Q: What does PBE give for the (001) facet of Ge (hydrogen-terminated film, 4.3 Å thick)?
A: The CBM depth below vacuum is 3.43 eV.

Task: estimate the PBE+D3(BJ) result for a neutral Bi vacancy (V_{Bi}) (site 2 of 2) in Bi₂Sb₂SeTe₅ (space group Cm) (30-atom simulation cell).
Answer: average nearest-neighbor outward relaxation at the defect site -0.136 Å and maximum host-atom displacement 0.303 Å

Q: What does PBEsol give for the (010) surface of Si2C (space group C2221) (11.0 Å film) (remark: doubtful: the cells may differ in a second way, such as a distortion that only some of them made, so their differences needn't come from the stated change)?
A: The work function φ is 4.66 eV.

Task: estimate the PET-OMAD-S (machine-learned potential) result for the (110) facet of Ta₂Nb₄C₃ (space group C2/m) (11.9 Å slab).
Answer: surface energy per unit area 2.99 J/m2

Q: What does PBEsol give for the (101̄0) facet of Cd₃Se₂Te (space group P6₃mc) (7.6 Å slab)?
A: The ionization energy is 5.33 eV.

Task: estimate the PBE+D3(BJ) result for In₆Se₅S (space group Cm).
Answer: average layer-to-layer distance 8.266 Å

Task: estimate the PBEsol result for a Ba dopant on a La site (Ba_{La}) in LaNbO₄ (space group I4₁/a) (on 1 of 4 sublattice sites).
Answer: total spin magnetic moment of the cell 0.995 μB and maximum site-projected spin moment 0.087 μB

Task: estimate the PBEsol result for Cu₃Sn (space group P6₃/mmc).
Answer: density of states within about 0.2 eV of the Fermi energy 0.252 states/eV per atom

Task: estimate the LDA result for a neutral Si-on-Pt antisite defect (Si_{Pt}) in BaPtSi (space group P2₁3) (24-atom simulation cell).
Answer: density of states within about 0.4 eV of the Fermi energy 0.359 states/eV per atom

Task: estimate the PET-MAD-S 1.6+D3(BJ) (machine-learned potential) result for InB3N2P2 (space group P21/m).
Answer: ΔHf -0.06 eV atom⁻¹

Task: estimate the PBE0@PBE result for a film, in (0001) orientation, of Ge₃N₄ (t ≈ 8 Å, outermost N atoms replaced with Sb).
Answer: calculated band gap Eg 1.91 eV

Q: What does PBE0@PBE give for a two-dimensional structure of HfZrS₂Se₂ (space group P2/m) (number of layers: 1)?
A: The calculated lowest direct bandgap is 2.196 eV.